1. ordered AlAs0.5Sb0.5(11-20) in P3m1, no. 156, 10.4-Å-thick slab: PBE+D3 VBM depth below vacuum 5.05 eV
2. Hf2Zr2Se3STe4, sheet: DFT (r2SCAN) VBM depth below vacuum 5.10 eV
3. TiNbSi4 (titanium niobium silicide) in F222, no. 22, (110) facet, 4.1-Å-thick slab: DFT-PBE work function φ 4.19 eV
4. SnGeSi6O16 in C2/m, no. 12: SevenNet-0+D3(BJ) (machine-learned potential) VRH shear modulus G 161.0 GPa, aggregate Young's modulus Y (VRH) 402.6 GPa, max. Γ phonon freq. (computed cell) 921.5 1/cm, enthalpy of mixing ΔH_mix from the C2/m end members SnSi3O8 and GeSi3O8 14.80 meV/atom, Poisson's ratio (Voigt–Reuss–Hill average) 0.250, polycrystalline P-wave velocity 9.897 km/s